Computed values

At the r²SCAN+U level, Y₁₁W₁₂O₄₈B (Cm, #8) shows a volume of 12.7 Å³/atom.
According to r²SCAN, SnPtPr (P6̄2m, #189) has a volume of 23.3 Å³/atom.
According to r²SCAN+rVV10, Mg4SnAs4 (Pnma) has a volume of 24.2 Å³/atom.
At the PBEsol level, CrTa₆TiP₈ (Cmm2, #35) shows a volume of 14.9 Å³/atom.
At the r²SCAN level, Ga₃Au₃Hf₂K (P6̄m2, #187) shows a volume of 21.2 Å³/atom.
At the r²SCAN+U level, Th₂Mg₁₄Bi₂O₂₁ (C2/m, #12) shows a volume of 11.3 Å³/atom.
At the r²SCAN level, Al₄₄LaSi₁₅ (P4/m, #83) shows a volume of 15.8 Å³/atom.
According to r²SCAN, MnCoS₂ (I4̄2d, #122) has a volume of 19.4 Å³/atom.